DFT results

[r²SCAN+rVV10] SnCe₂Cs₂S₆ (C2/m): average net Bader charge per Cs atom = 0.82 e, average net Bader charge per Ce atom = 1.96 e, average net Bader charge per Sn atom = 1.13 e, average net Bader charge per S atom = -1.11 e
[DFT (r2SCAN)] Zn₃Fe (P6₃/mmc): average net Bader charge per Fe atom = 0.13 e, average net Bader charge per Zn atom = -0.04 e
[r²SCAN+U+rVV10] MnSr₂O₃Br (P4/nmm): average net Bader charge per Sr atom = 1.57 e, average net Bader charge per Mn atom = 1.73 e, average net Bader charge per O atom = -1.37 e, average net Bader charge per Br atom = -0.78 e
[DFT (r2SCAN)] Cm₃CoAl₃Ge₂ (P6̄2m): mean net atomic charge of curium from Bader analysis = 1.22 e, average net Bader charge per Co atom = -2.00 e, average net Bader charge per Al atom = 0.67 e, average net Bader charge per Ge atom = -1.84 e
[DFT (r2SCAN)] ThTa2O7 (C2/m): average net Bader charge per Th atom = 2.85 e, average net Bader charge per Ta atom = 3.04 e, average net Bader charge per O atom = -1.28 e
[DFT (r2SCAN)] ScCuOS (P222₁): average net Bader charge per Cu atom = 0.36 e, average net Bader charge per Sc atom = 2.03 e, average net Bader charge per O atom = -1.36 e, average net Bader charge per S atom = -1.02 e
[DFT (r2SCAN)] RhTi₁₀Sb₅ (I422): average net Bader charge per Ti atom = 1.01 e, average net Bader charge per Rh atom = -1.91 e, average net Bader charge per Sb atom = -1.63 e
[r²SCAN+rVV10] LiAcSnSe3 (P21/m): average net Bader charge per Li atom = 0.87 e, average net Bader charge per Ac atom = 1.99 e, average net Bader charge per Sn atom = 0.96 e, average net Bader charge per Se atom = -1.27 e
[r²SCAN+U] InPtFeO₆ (P4₂nm): average net Bader charge per Fe atom = 1.97 e, average net Bader charge per Pt atom = 2.01 e, average net Bader charge per In atom = 2.03 e, average net Bader charge per O atom = -1.00 e
[DFT (r2SCAN)] La2Au3Zn4Al (P-4m2): average net Bader charge per La atom = 1.63 e, average net Bader charge per Au atom = -1.26 e, average net Bader charge per Zn atom = -0.06 e, average net Bader charge per Al atom = 0.77 e
[r²SCAN+rVV10] C₁₇H₁₆BrNO (P2₁): average net Bader charge per C atom = 0.08 e, average net Bader charge per H atom = 0.08 e, average net Bader charge per O atom = -1.21 e, average net Bader charge per N atom = -1.24 e, average net Bader charge per Br atom = -0.14 e
[DFT (r2SCAN)] CaRuO4F (C2/m): average net Bader charge per Ca atom = 1.67 e, average net Bader charge per Ru atom = 2.32 e, average net Bader charge per O atom = -0.79 e, average net Bader charge per F atom = -0.81 e
[r²SCAN+rVV10] leiteite (ZnAs₂O₄): average net Bader charge per Zn atom = 1.37 e, average net Bader charge per As atom = 1.81 e, average net Bader charge per O atom = -1.25 e
[DFT (r2SCAN)] Rh₂Mg₄Ca (P4₂/mnm): average net Bader charge per Ca atom = 1.39 e, average net Bader charge per Mg atom = 1.37 e, average net Bader charge per Rh atom = -3.44 e
[r²SCAN+rVV10] HfCuBa₂S₅ (Cmc2₁): average net Bader charge per Ba atom = 1.47 e, average net Bader charge per Cu atom = 0.60 e, average net Bader charge per Hf atom = 2.26 e, average net Bader charge per S atom = -1.16 e
[DFT (r2SCAN)] Fe₂TaTi₃ (P4/mmm): average net Bader charge per Ti atom = 1.16 e, average net Bader charge per Ta atom = -0.78 e, average net Bader charge per Fe atom = -1.36 e
[DFT (r2SCAN)] Rh₆NiCr (P4/mmm): average net Bader charge per Cr atom = 1.04 e, average net Bader charge per Ni atom = 0.26 e, average net Bader charge per Rh atom = -0.22 e
[DFT (r2SCAN)] Au₅Ca₂Ge₃ (Ibam): average net Bader charge per Ca atom = 1.48 e, average net Bader charge per Au atom = -0.71 e, average net Bader charge per Ge atom = 0.20 e
[r²SCAN+rVV10] AlRb₃As₂ (Ibam): average net Bader charge per Rb atom = 0.72 e, average net Bader charge per Al atom = 1.90 e, average net Bader charge per As atom = -2.03 e
[r²SCAN+U] NpGdO₄ (P4/mmm): average net Bader charge per Gd atom = 2.19 e, average net Bader charge per Np atom = 2.75 e, average net Bader charge per O atom = -1.23 e
[DFT (r2SCAN)] SnNi₂LaAs (P4/nmm): average net Bader charge per La atom = 1.56 e, average net Bader charge per Ni atom = -0.36 e, average net Bader charge per Sn atom = -0.27 e, average net Bader charge per As atom = -0.57 e
[r²SCAN+rVV10] SnI₄ (P4̄3m): average net Bader charge per Sn atom = 1.29 e, average net Bader charge per I atom = -0.32 e
[DFT (r2SCAN)] Al₅Cu₄Ca₂ (Fmmm): average net Bader charge per Ca atom = 1.37 e, average net Bader charge per Cu atom = -1.66 e, average net Bader charge per Al atom = 0.77 e
[DFT (r2SCAN)] CoScP (Pnma): average net Bader charge per Sc atom = 1.55 e, average net Bader charge per Co atom = -0.21 e, average net Bader charge per P atom = -1.34 e